Calculated properties

MoN (space group P63/mmc, No. 194), +1.5% biaxial strain in the (0001) plane by PBE -> density of states within about 0.2 eV of the Fermi level 0.410 states/eV per atom, energy relative to the unstrained cell 9.059 meV/atom, mean in-plane stress, positive in tension 9.665 GPa
Ni2HfSi2 (space group I4/mmm, No. 139), -2.4% biaxial strain in the (001) plane by PBE -> density of states within about 0.2 eV of the Fermi level 0.599 states/eV per atom, energy relative to the unstrained cell 11.52 meV/atom, mean in-plane stress, positive in tension -5.880 GPa
Pt2GeSi (space group Pmc21, No. 26), -2% biaxial strain in the (001) plane by revTPSS -> density of states within about 0.2 eV of the Fermi level 0.238 states/eV per atom
CuCoAl (space group Pmmm), on the lattice of CuRhAl by PBE -> density of states within about 0.2 eV of the Fermi level 0.666 states/eV per atom, mean Fermi velocity 4.231 10⁵ m/s, largest spin moment on one atom 0.000 μB, spin polarisation near the Fermi level -28.71 %
Si2CGe (space group Pmn21), +0.75% biaxial strain in the (001) plane by PBEsol -> density of states within about 0.2 eV of the Fermi level 0.131 states/eV per atom, energy relative to the unstrained cell 0.990 meV/atom, mean in-plane stress, positive in tension 1.581 GPa
NiCoGe2 (space group Pmc21, No. 26), +1% biaxial strain in the (100) plane by PBE -> density of states within about 0.2 eV of the Fermi level 0.397 states/eV per atom, energy relative to the unstrained cell 1.136 meV/atom, mean in-plane stress, positive in tension 1.040 GPa
ZnSe (space group Fm-3m) by SCAN (remark: doubtful) -> density of states within about 0.2 eV of the Fermi level 0.200 states/eV per atom
CoSi (space group Fm-3m, No. 225) by LDA -> density of states within about 0.2 eV of the Fermi level 0.720 states/eV per atom
SnHfS4 (space group Cmmm, No. 65) by PBEsol -> density of states within about 0.2 eV of the Fermi level 0.071 states/eV per atom
TaNiSi2 (space group P4/mmm) by PBE -> density of states within about 0.2 eV of the Fermi level 0.611 states/eV per atom, mean Fermi velocity 4.057 10⁵ m/s
Ti4CN (space group I-4m2), -1% uniaxial strain along [100] by PBE -> density of states within about 0.2 eV of the Fermi level 0.519 states/eV per atom
CdI2-type PdTe2, at 3 GPa by rVV10 -> density of states within about 0.2 eV of the Fermi level 0.517 states/eV per atom, mean Fermi velocity 6.491 10⁵ m/s